Calculated properties

1. polar orthorhombic (Pca21) HfO2 with Mn on 6.25% of the cation sites and compensating vacancies on 3.12% of the O sites, stress-free, one quasi-random Hf30Mn2O62 cell, single domain, axis 1 the long one and 3 along the polarization as counted from fluorite: PBEsol (remark: not checked against measurements) elastic constant C44 78 GPa, elastic constant C55 76 GPa, elastic constant C66 111 GPa
2. polar orthorhombic (Pca21) HfO2 with Sb on 18.8% of the cation sites and compensating vacancies on 4.69% of the O sites, stress-free, one quasi-random Hf26Sb6O61 cell, single domain, axis 1 the long one and 3 along the polarization as counted from fluorite: PBEsol (remark: not checked against measurements) elastic constant C44 76 GPa, elastic constant C55 44 GPa, elastic constant C66 94 GPa
3. polar orthorhombic HfO₂ (space group Pca2₁), (011) film, +3% biaxial strain, single domain, axis 1 = long axis, axis 3 ∥ P (fluorite reference): r2SCAN (remark: not checked against measurements) elastic constant C44 88 GPa, elastic constant C55 40 GPa, elastic constant C66 104 GPa
4. La/Ta co-substituted Pca2₁ Hf₀.₅Zr₀.₅O₂ (La on 6.25% of cation sites, Ta on 6.25% of cation sites), (001)-oriented film, ε = -2% (biaxial), one Hf₁₄Zr₁₄La₂Ta₂O₆₄ special quasirandom structure, monodomain, x1 along the long cell axis, x3 along P referenced to fluorite: LDA (remark: not checked against measurements) elastic constant C44 87 GPa, elastic constant C55 95 GPa, elastic constant C66 142 GPa
5. polar orthorhombic (Pca21) Hf0.5Zr0.5O2 with La on 12.5% of the cation sites and compensating vacancies on 3.12% of the O sites, (001) film at 0% biaxial strain, one quasi-random Hf14Zr14La4O62 cell, single domain, axis 1 the long one and 3 along the polarization as counted from fluorite: r2SCAN (remark: not checked against measurements) elastic constant C44 71 GPa, elastic constant C55 57 GPa, elastic constant C66 76 GPa
6. polar Pca2₁ phase of HfO₂ with 6.25 cat.% Gd and compensating vacancies on 1.56% of O sites, (111)-oriented film, ε = -1% (biaxial), one Hf₃₀Gd₂O₆₃ special quasirandom structure, monodomain, x1 along the long cell axis, x3 along P referenced to fluorite: r2SCAN (remark: not checked against measurements) elastic constant C44 92 GPa, elastic constant C55 85 GPa, elastic constant C66 124 GPa
7. Si-doped o-HfO₂ (Pca2₁) at 12.5% of the cation sites, with the dopants layered in successive adjacent cation planes perpendicular to a, zero stress, Hf₂₈Si₄O₆₄ supercell, single domain, axis 1 ∥ long axis, axis 3 ∥ P (fluorite reference): PBEsol (remark: not checked against measurements) elastic constant C44 88 GPa, elastic constant C55 72 GPa, elastic constant C66 115 GPa
8. polar orthorhombic (Pca21) ZrO2 with Nb on 3.12% of the cation sites and N on 1.56% of the anion sites, stress-free, one quasi-random Zr31NbO63N cell, single domain, axis 1 the long one and 3 along the polarization as counted from fluorite: LDA (remark: not checked against measurements) elastic constant C44 87 GPa, elastic constant C55 93 GPa, elastic constant C66 130 GPa
9. polar orthorhombic (Pca21) ZrO2 with Ti on 25% of the cation sites, stress-free, one quasi-random Zr24Ti8O64 cell, single domain, axis 1 the long one and 3 along the polarization as counted from fluorite: LDA (remark: not checked against measurements) elastic constant C44 77 GPa, elastic constant C55 76 GPa, elastic constant C66 119 GPa
10. polar Pca2₁ phase of Hf₀.₅Zr₀.₅O₂ with 3.12 cat.% Ca and compensating vacancies on 1.56% of O sites, (111)-oriented film, ε = -2% (biaxial), one Zr₁₆Hf₁₅CaO₆₃ special quasirandom structure, monodomain, x1 along the long cell axis, x3 along P referenced to fluorite: r²SCAN+rVV10 (remark: not checked against measurements) elastic constant C44 90 GPa, elastic constant C55 92 GPa, elastic constant C66 127 GPa
11. polar orthorhombic (Pca21) ZrO₂ with Nb on 12.5% of the cation sites and N on 6.25% of the anion sites, stress-free, one Zr₂₈Nb₄O₆₀N₄ SQS, monodomain, 1 = long axis, 3 = polarization direction with fluorite as the nonpolar reference: HSE06 (remark: not checked against measurements) elastic constant C44 88 GPa, elastic constant C55 81 GPa, elastic constant C66 118 GPa
12. polar Pca2₁ phase of HfO₂ with 6.25 cat.% Mg and compensating vacancies on 3.12% of O sites, stress-free, one Hf₃₀Mg₂O₆₂ SQS, monodomain, 1 = long axis, 3 = polarization direction with fluorite as the nonpolar reference: r²SCAN+rVV10 (remark: not checked against measurements) elastic constant C44 82 GPa, elastic constant C55 84 GPa, elastic constant C66 113 GPa
13. polar Pca2₁ phase of HfO₂ with 18.8 cat.% Ga and compensating vacancies on 4.69% of O sites, stress-free, one Hf₂₆Ga₆O₆₁ SQS, monodomain, 1 = long axis, 3 = polarization direction with fluorite as the nonpolar reference: HSE06 (remark: not checked against measurements) elastic constant C44 79 GPa, elastic constant C55 49 GPa, elastic constant C66 90 GPa
14. gadolinium- and silicon-doped Pca2_1 ZrO₂ with the two dopants on 6.25% and 3.12% of the cation sites respectively and 1.56% of the O sites vacant for charge compensation, stress-free, one Zr₂₉Gd₂SiO₆₃ SQS, monodomain, 1 = long axis, 3 = polarization direction with fluorite as the nonpolar reference: HSE06 (remark: not checked against measurements) elastic constant C44 71 GPa, elastic constant C55 58 GPa, elastic constant C66 97 GPa
15. polar orthorhombic (Pca21) HfO2 with Ca on 6.25% of the cation sites and compensating vacancies on 3.12% of the O sites, (111) film at 0% biaxial strain, one quasi-random Hf30Ca2O62 cell, single domain, axis 1 the long one and 3 along the polarization as counted from fluorite: r²SCAN+rVV10 (remark: not checked against measurements) elastic constant C44 89 GPa, elastic constant C55 82 GPa, elastic constant C66 115 GPa
16. polar orthorhombic (Pca21) HfO2 with Ti on 3.12% of the cation sites, stress-free, one quasi-random Hf31TiO64 cell, single domain, axis 1 the long one and 3 along the polarization as counted from fluorite: PBEsol (remark: not checked against measurements) elastic constant C44 90 GPa, elastic constant C55 90 GPa, elastic constant C66 132 GPa
17. polar orthorhombic (Pca21) HfO₂ with Y on 12.5% of the cation sites and F on 6.25% of the anion sites, stress-free, one Hf₂₈Y₄O₆₀F₄ SQS, monodomain, 1 = long axis, 3 = polarization direction with fluorite as the nonpolar reference: LDA (remark: not checked against measurements) elastic constant C44 87 GPa, elastic constant C55 92 GPa, elastic constant C66 126 GPa
18. polar Pca2₁ phase of ZrO₂ with 6.25 cat.% Sr and compensating vacancies on 3.12% of O sites, (001)-oriented film, ε = 0% (biaxial), one Zr₃₀Sr₂O₆₂ special quasirandom structure, monodomain, x1 along the long cell axis, x3 along P referenced to fluorite: PBEsol (remark: not checked against measurements) elastic constant C44 76 GPa, elastic constant C55 68 GPa, elastic constant C66 94 GPa
19. polar Pca2₁ phase of ZrO₂ with 6.25 cat.% Ce, (001)-oriented film, ε = -2% (biaxial), one Zr₃₀Ce₂O₆₄ special quasirandom structure, monodomain, x1 along the long cell axis, x3 along P referenced to fluorite: r2SCAN (remark: not checked against measurements) elastic constant C44 87 GPa, elastic constant C55 91 GPa, elastic constant C66 134 GPa
20. polar orthorhombic (Pca21) HfO2 with Sc on 3.12% of the cation sites and H on 1.56% of the anion sites, stress-free, one quasi-random Hf31ScO63H cell, single domain, axis 1 the long one and 3 along the polarization as counted from fluorite: r²SCAN+rVV10 (remark: not checked against measurements) elastic constant C44 96 GPa, elastic constant C55 98 GPa, elastic constant C66 138 GPa
21. polar Pca2₁ phase of ZrO₂ with 18.8 cat.% Lu and compensating vacancies on 4.69% of O sites, stress-free, one Zr₂₆Lu₆O₆₁ SQS, monodomain, 1 = long axis, 3 = polarization direction with fluorite as the nonpolar reference: r²SCAN+rVV10 (remark: not checked against measurements; the polar phase is strongly distorted) elastic constant C44 64 GPa, elastic constant C55 64 GPa, elastic constant C66 74 GPa
22. aluminum- and gadolinium-doped Pca2_1 Hf₀.₅Zr₀.₅O₂ with the two dopants on 6.25% and 6.25% of the cation sites respectively and 3.12% of the O sites vacant for charge compensation, stress-free, one Hf₁₄Zr₁₄Al₂Gd₂O₆₂ SQS, monodomain, 1 = long axis, 3 = polarization direction with fluorite as the nonpolar reference: r²SCAN+rVV10 (remark: not checked against measurements) elastic constant C44 56 GPa, elastic constant C55 56 GPa, elastic constant C66 90 GPa
23. La-doped polar orthorhombic ZrO₂ (Pca2₁) with La on 6.25% of cation sites, compensating vacancies on 1.56% of O sites, and the dopants filling adjacent cation planes normal to b in turn, zero stress, Zr₃₀La₂O₆₃ supercell, single domain, axis 1 ∥ long axis, axis 3 ∥ P (fluorite reference): HSE06 (remark: not checked against measurements) elastic constant C44 83 GPa, elastic constant C55 67 GPa, elastic constant C66 103 GPa
24. lanthanum- and cerium-doped Pca2_1 Hf₀.₅Zr₀.₅O₂ with the two dopants on 12.5% and 6.25% of the cation sites respectively and 3.12% of the O sites vacant for charge compensation, stress-free, one Hf₁₃Zr₁₃La₄Ce₂O₆₂ SQS, monodomain, 1 = long axis, 3 = polarization direction with fluorite as the nonpolar reference: r2SCAN (remark: not checked against measurements; the polar phase is strongly distorted) elastic constant C44 72 GPa, elastic constant C55 62 GPa, elastic constant C66 81 GPa
25. polar o-phase of ZrO₂ (Pca2_1) with Si substituting 3.12% of the cations and 3.12% of the O sites left vacant without charge compensation, stress-free, one Zr₃₁SiO₆₂ SQS, monodomain, 1 = long axis, 3 = polarization direction with fluorite as the nonpolar reference: HSE06 (remark: not checked against measurements) elastic constant C44 82 GPa, elastic constant C55 71 GPa, elastic constant C66 100 GPa
26. polar Pca2₁ phase of ZrO₂ with 6.25 cat.% Mn and compensating vacancies on 3.12% of O sites, stress-free, one Zr₃₀Mn₂O₆₂ SQS, monodomain, 1 = long axis, 3 = polarization direction with fluorite as the nonpolar reference: r2SCAN (remark: not checked against measurements) elastic constant C44 73 GPa, elastic constant C55 68 GPa, elastic constant C66 100 GPa
27. polar Pca2₁ phase of ZrO₂ with 6.25 cat.% Y and compensating vacancies on 1.56% of O sites, (001)-oriented film, ε = -3% (biaxial), one Zr₃₀Y₂O₆₃ special quasirandom structure, monodomain, x1 along the long cell axis, x3 along P referenced to fluorite: r²SCAN+rVV10 (remark: not checked against measurements) elastic constant C44 86 GPa, elastic constant C55 90 GPa, elastic constant C66 135 GPa
28. polar Pca2₁ phase of HfO₂ with 12.5 cat.% In and compensating vacancies on 3.12% of O sites, stress-free, one Hf₂₈In₄O₆₂ SQS, monodomain, 1 = long axis, 3 = polarization direction with fluorite as the nonpolar reference: LDA (remark: not checked against measurements) elastic constant C44 81 GPa, elastic constant C55 78 GPa, elastic constant C66 114 GPa
29. Sr-doped polar orthorhombic HfO₂ (Pca2₁) with Sr on 6.25% of cation sites, compensating vacancies on 3.12% of O sites, and the dopants filling adjacent cation planes normal to b in turn, zero stress, Hf₃₀Sr₂O₆₂ supercell, single domain, axis 1 ∥ long axis, axis 3 ∥ P (fluorite reference): r2SCAN (remark: not checked against measurements) elastic constant C44 88 GPa, elastic constant C55 69 GPa, elastic constant C66 108 GPa
30. aluminum- and cerium-doped Pca2_1 ZrO₂ with the two dopants on 6.25% and 3.12% of the cation sites respectively and 1.56% of the O sites vacant for charge compensation, stress-free, one Zr₂₉Al₂CeO₆₃ SQS, monodomain, 1 = long axis, 3 = polarization direction with fluorite as the nonpolar reference: HSE06 (remark: not checked against measurements) elastic constant C44 79 GPa, elastic constant C55 55 GPa, elastic constant C66 96 GPa
31. polar Pca2₁ phase of ZrO₂ with 3.12 cat.% Ti, stress-free, one Zr₃₁TiO₆₄ SQS, monodomain, 1 = long axis, 3 = polarization direction with fluorite as the nonpolar reference: r2SCAN (remark: not checked against measurements) elastic constant C44 84 GPa, elastic constant C55 76 GPa, elastic constant C66 117 GPa
32. polar orthorhombic (Pca21) ZrO2 with Ga on 6.25% of the cation sites and compensating vacancies on 1.56% of the O sites, stress-free, one quasi-random Zr30Ga2O63 cell, single domain, axis 1 the long one and 3 along the polarization as counted from fluorite: PBEsol (remark: not checked against measurements) elastic constant C44 65 GPa, elastic constant C55 57 GPa, elastic constant C66 94 GPa